(2×2)-O/Ru(0001) with 1/4 ML of O at hcp sites, reaction Pt(MeCp)Me3 → C9H15Pt* + H* (dissociative adsorption), periodic surface cell, 1.01 nm² by r2SCAN+rVV10 -> Bader charge on the reacting Ru atom in the transition state 0.11 e, Bader charge on the reacting C atom in the transition state -0.16 e, Bader charge on the reacting H atom in the transition state -0.08 e